We ran transition-state theory on r²SCAN+rVV10 (no better than guessing on published processes) on the initial uptake of bis(ethylbenzene)molybdenum with no inhibitor on clean C54-type TiSi2(001) in comparison with amorphous SiO2 at a surface OH concentration of 4.1 per nm² (precursor partial pressure 10 Pa) (remark: this method missed its lab check on sticking probabilities; first steps on ideal surfaces, not a film's selectivity; one patch of a glass that a learned potential made; the limits are for a further step that takes 1 s or no time; the slab has a lower form; this approach missed its lab check on selectivity; uptake on SiO2 is rough; uptake on TiSi2(001) may be too high) and found that its lower-bound estimate of the decadic logarithm of the uptake-rate ratio of TiSi2(001) to SiO2 at 150 °C is 5.9, its lower-bound estimate of the decadic logarithm of the uptake-rate ratio of TiSi2(001) to SiO2 at 250 °C is 5.9, its lower-bound estimate of the decadic logarithm of the uptake-rate ratio of TiSi2(001) to SiO2 at 350 °C is 5.9, its upper bound of the log10 uptake-rate ratio of TiSi2(001) to SiO2 at 150 °C is 7.4, its upper bound of the log10 uptake-rate ratio of TiSi2(001) to SiO2 at 250 °C is 9.7 and its upper bound of the log10 uptake-rate ratio of TiSi2(001) to SiO2 at 350 °C is 11.3.